Simulation summary

Compound, Symmetry, Case, Functional, Ionization potential [eV]
tetragonal ZrO2, -, "(100) facet, 3.6 Å film", HSE06@PBE, 7.27
rhombohedral In4NAs3, "R3m, No. 160", "(11-20) facet, 10.2 Å film", r2SCAN meta-GGA, 5.11
rhombohedral Ca2NF, "R-3m, No. 166", "(11-20) facet, 7.1 Å film", PBE+D3, 2.86
monoclinic Bi4Sb2Te9, "C2/m, No. 12", "freestanding sheet, 1 layer", PBE+D3, 5.13